{"formula": "Cs2Sn2Cl3Br3", "sg": "P-4m2", "xc": "DFT (PBE)", "CBM effective mass [mₑ]": 0.17}
{"formula": "TiO2-II", "sg": "Pbcn", "experimental value": "TiO2 (anatase, I41/amd): electron mass 1 m_e (single crystal)", "xc": "DFT (PBE)", "remark": "doubtful", "CBM effective mass [mₑ]": 2.11}
{"formula": "Zr2Fe2AsI", "sg": "R3m", "xc": "DFT (PBE)", "remark": "doubtful", "CBM effective mass [mₑ]": 0.41}
{"formula": "RbH8InN4", "sg": "P4/n", "xc": "DFT (PBE)", "CBM effective mass [mₑ]": 0.42}
{"formula": "double perovskite Sr2MgWO6", "sg": "I4/m", "case": "+1% [001] uniaxial strain", "xc": "DFT-LDA", "CBM effective mass [mₑ]": 1.14}
{"formula": "PbSnHfTiO6", "sg": "F-43m", "xc": "DFT (PBEsol)", "CBM effective mass [mₑ]": 0.25}
{"formula": "BaAg2SnS4", "sg": "I222", "case": "strained +2.25% in shear between [100] and [010]", "xc": "revPBE", "CBM effective mass [mₑ]": 0.35}
{"formula": "Al4Te2SeS", "sg": "P3m1", "case": "using the Ga4Te2SeS cell parameters", "xc": "PBEsol+D3", "CBM effective mass [mₑ]": 0.40}
{"formula": "RbLiTa2O6", "sg": "Pmm2", "case": "+1% [100] uniaxial strain", "xc": "optB88-vdW", "CBM effective mass [mₑ]": 0.50}
{"formula": "Ga2Al2P3As", "sg": "Pm", "case": "+2.4% [100] uniaxial strain", "xc": "DFT (PBEsol)", "CBM effective mass [mₑ]": 0.32}
{"formula": "BaInO2I", "sg": "Cmcm", "xc": "PBE+D4", "CBM effective mass [mₑ]": 0.36}
{"formula": "MgPbO2", "sg": "P4/nmm", "xc": "DFT (PBE)", "CBM effective mass [mₑ]": 0.38}
{"formula": "Hg2Ag4Cl5Br", "sg": "P3m1", "case": "on the lattice of Au2Ag4Cl5Br", "xc": "DFT (PBE)", "remark": "doubtful: the gap is so narrow that the bands may be inverted", "CBM effective mass [mₑ]": 0.42}
{"formula": "Y2GeSiO7", "sg": "Cm", "case": "-1% equibiaxial strain in (001)", "xc": "WC", "CBM effective mass [mₑ]": 0.47}
{"formula": "SiWO5", "sg": "I4mm", "xc": "LDA+U", "remark": "doubtful", "CBM effective mass [mₑ]": 1.06}
{"formula": "Pb2TiSnO6", "sg": "I4mm", "case": "at 6 GPa", "xc": "r2SCAN+rVV10", "CBM effective mass [mₑ]": 0.31}
{"formula": "CaCdZn2O4", "sg": "Amm2", "xc": "r2SCAN meta-GGA", "CBM effective mass [mₑ]": 0.24}
{"formula": "MgZn5O6", "sg": "Cm", "case": "(001) biaxial strain, ε∥ = +2.4%, ε⊥ = 0", "xc": "DFT (PBE)", "CBM effective mass [mₑ]": 0.17}
{"formula": "MgZnO2", "sg": "R3m", "case": "-1.5% biaxial strain in the (10-10) plane", "xc": "DFT (PBEsol)", "CBM effective mass [mₑ]": 0.24}
{"formula": "SnSi2O6", "sg": "C222", "case": "using the GeSi2O6 cell parameters", "xc": "DFT (PBE)", "CBM effective mass [mₑ]": 0.64}
{"formula": "HgBr", "sg": "I4/mmm", "case": "+0.8% uniaxial strain along [100]", "xc": "r2SCAN meta-GGA", "CBM effective mass [mₑ]": 0.35}
{"formula": "SnSi3O8", "sg": "P3m1", "xc": "DFT (PBE)", "CBM effective mass [mₑ]": 0.75}
{"formula": "CsCNS", "sg": "Pnma", "case": "(001) biaxial strain, ε∥ = +1%, ε⊥ = 0", "xc": "PBE+D3(BJ)", "CBM effective mass [mₑ]": 0.90}
{"formula": "Y2Sc2InN5", "sg": "R3m", "xc": "r2SCAN meta-GGA", "CBM effective mass [mₑ]": 0.39}
{"formula": "Sn2S3Se", "sg": "Cm", "case": "at 6 GPa", "xc": "DFT-LDA", "remark": "doubtful", "CBM effective mass [mₑ]": 0.25}
{"formula": "Pb3HfZr2Se9", "sg": "P3m1", "xc": "r2SCAN+rVV10", "CBM effective mass [mₑ]": 0.81}
{"formula": "NbFeP", "sg": "F-43m", "xc": "DFT (PBEsol)", "CBM effective mass [mₑ]": 0.27}
{"formula": "Sb4Se3Te3", "sg": "Pmn21", "case": "+0.5% equibiaxial strain in (010)", "xc": "DFT-LDA", "remark": "doubtful: the gap is so narrow that the bands may be inverted", "CBM effective mass [mₑ]": 0.11}
{"formula": "BiAl3O6", "sg": "R3", "xc": "DFT (PBE)", "CBM effective mass [mₑ]": 0.63}
{"formula": "rock-salt LiCl", "case": "+1.6% equibiaxial strain in (110)", "xc": "DFT (PBE)", "CBM effective mass [mₑ]": 0.47}
{"formula": "W3MoSe8", "sg": "Imm2", "case": "-4.5% equibiaxial strain in (010)", "xc": "PBE+D3(BJ)", "remark": "doubtful", "CBM effective mass [mₑ]": 0.35}
{"formula": "SrCaSn2O6", "sg": "P4/mmm", "xc": "DFT (PBE)", "CBM effective mass [mₑ]": 0.19}